formula & theory & remark & result \\
\hline
film of Pt(110) on CrSb(10-11), coincidence cell 4 & r2SCAN+rVV10 & - & work of interfacial separation 3.75 J/m2; smallest cross-interface atomic separation 2.50 angstrom; CPD 1.79 eV \\
P-4m2 AlInP2(112) [zincblende (110)] on Imma NiFe2O4(100) [spinel (110)] & r2SCAN+rVV10 & - & work of interfacial separation 1.78 J/m2; smallest cross-interface atomic separation 1.77 angstrom; interface dipole Δ -0.402 eV \\
film of cubic LaAlO3(110) on Cu2SnS3(010) & r2SCAN+rVV10 & - & work of interfacial separation 1.38 J/m2; smallest cross-interface atomic separation 2.17 angstrom; interface dipole Δ -1.26 eV \\
film of Bi(01-12) on Sc2O3(110) & r2SCAN+rVV10 & this method failed a lab check: work of separation & work of interfacial separation 0.511 J/m2 \\
film of Ar(110) on CaNb2O6(010) & r2SCAN+rVV10 & - & work of interfacial separation 0.110 J/m2; smallest cross-interface atomic separation 3.17 angstrom; interface dipole Δ -0.269 eV \\
film of Zr(10-10) on Cu2HgSiSe4(010), coincidence cell 2 & r2SCAN+rVV10 & this method failed a lab check: work of separation & work of interfacial separation 2.78 J/m2 \\
film of CaS(100) on Pr2O2S(0001), coincidence cell 2 & r2SCAN+rVV10 & - & work of interfacial separation 0.671 J/m2; smallest cross-interface atomic separation 2.39 angstrom; interface dipole Δ 0.0554 eV \\
film of ZrC(100) on HfW2(100) & r2SCAN+rVV10 & - & work of interfacial separation 3.82 J/m2; smallest cross-interface atomic separation 2.01 angstrom; CPD -0.0772 eV \\
film of PtGe2(110) on HoHg(110) & r2SCAN+rVV10 & - & work of interfacial separation 2.00 J/m2; smallest cross-interface atomic separation 2.74 angstrom; CPD 0.655 eV \\
R-3c AlF3(10-14) on P21/c La2SiO5(100), fit 2 & r2SCAN+rVV10 & - & work of interfacial separation 1.02 J/m2; smallest cross-interface atomic separation 1.78 angstrom; interface dipole Δ 3.51 eV \\
film of Hf2Ge(101) on Cr2AlC(10-10) & r2SCAN+rVV10 & - & work of interfacial separation 2.56 J/m2; smallest cross-interface atomic separation 2.33 angstrom; CPD -0.864 eV \\
film of ZrSi(001) on Ru(0001) & r2SCAN+rVV10 & - & work of interfacial separation 4.05 J/m2; smallest cross-interface atomic separation 2.35 angstrom; CPD -1.49 eV \\